Calculated properties

r2SCAN meta-GGA gives the (210) SnPdCa surface (space group Pnma, no. 62) an E_surf of 0.88 J m-2.
r2SCAN+rVV10 gives the (11-23) surface of Ti3N2 (space group R-3c) an E_surf of 2.53 J m-2.